Computed values

| Compound | Space group | Method | Result |
|---|---|---|---|
| trigonal YAlP₂ | P3m1 | PBEsol | elastic stiffness constant C44 -3.88 GPa |
| orthorhombic Na₂CuBi | Cmcm | PBEsol | computed band-gap energy 0.38 eV |
| Cr3Si-type Ti₃Pt | - | HISS | electronic density of states near the Fermi level (within about 0.4 eV) 0.804 states/eV per atom |
| tetragonal LaGe₂TaO₈ | I4̄m2 | PET-OMat-S (machine-learned potential) | lowest Γ-point phonon frequency excluding acoustic modes (imaginary reported as negative) 78.53 cm^-1; mean phonon thermal conductivity κ_ph at a temperature of 300 K 3.704 W/(m·K); lattice thermal conductivity κ_⊥ (normal to c) at 300 K 3.369 W/(m·K); c-axis lattice thermal conductivity at 300 K 4.373 W/(m·K); average lattice thermal conductivity of the isotopically pure crystal at 300 K 3.712 W/(m·K) |